Calculated properties

crystal; system; functional; ionization potential [eV]
beta-lithium metatitanate; (001) surface, top layer a half-occupied layer of Li, then 3 O, from the bulk band edges; r²SCAN; 4.30